First-principles data

| crystal | functional | result |
|---|---|---|
| NV⁻ center in 3C-SiC with Sn at a side site under (+0.6, +0.6, 0)% strain | Our DFT code (PBE, 216 sites) | ZFS parameter D 996.5 MHz; rhombic zero-field splitting 46.7 MHz |
| singly positively charged ClV defect in cubic SiC with C on a back site at a strain of (−2%, −1.6%, 0%) | PBE spin-spin tensor | ZFS parameter D 2188 MHz; rhombic zero-field splitting 469 MHz |
| NV⁻ in diamond with cap Si+Si and back Si at (−0.8, −0.8, 0)% strain | VASP (PBE) | ZFS parameter D 2266 MHz; rhombic zero-field splitting 458 MHz; a_iso(¹³C) at C1 97.0 MHz; dipolar hf parameter b (¹³C, C1) 26.6 MHz |